Computed values

[r2SCAN] tetragonal Al2Fe2Y in I4/mmm: calculated energy band gap = 0.00 eV